| Crystal | Symmetry | Case | Theory | Remark | Change in relaxed work of separation per Cu atom (bulk-to-surface segregation energy, negative if embrittling) [eV] | Relative shift of the relaxed separation work from the pure-crystal value [%] | Griffith work of fracture after relaxation (both fracture surfaces together) [J/m^2] |
|---|---|---|---|---|---|---|---|
| CoSi2 | Fm-3m | cleavage fracture on a (111) plane decorated with Cu_Co substitutional defects, fluorite (C1) structure, 2.05 Cu atoms/nm², i.e. 1 per 4 primitive cells of the cleavage plane, no net charge in the cell, fracture between atomic planes separated by 1.53 Å, both surfaces terminated by Si | PBEsol on rescaled r2SCAN geometries | not checked against measurements | -0.41 | -3.9 | 3.29 |
| NiAl | Pm-3m | cleavage through a sheet of Cu on Ni sites in the (110) plane, 2.16 Cu per nm² or 1 per 4 primitive cells of the plane, neutral cell, cut between atomic planes 2.02 Å apart, with Ni and Al outermost on both sides | r2SCAN+rVV10 on r2SCAN geometries | not checked against measurements | -0.37 | -3.2 | 3.90 |